Computed values

[r2SCAN+rVV10] cubic MgPd (110)/rhombohedral MoS2 (0001) interface (remark: this method failed a lab check: work of separation): work of separation (WoS) = 0.919 J m⁻²
[r2SCAN+rVV10] Pm-3m RuAl(110) on P6422 TaSi2(0001), fit 2: work of separation (WoS) = 4.95 J m⁻², closest atomic contact across the interface = 2.31 angstrom, Φ(film) − Φ(substrate) = 0.602 eV
[r2SCAN+rVV10] monolayer InSe supported on Nb (100) (remark: the sheet didn't stay whole): unrelaxed interfacial cleavage energy = 4.71 J m⁻², contact work function = 3.62 eV, vacuum level shift on adding the 2D layer = 1.49 eV
[r2SCAN meta-GGA] L21 Fe2TiSi(110) surface, ISPIN = 1: WF = 4.42 eV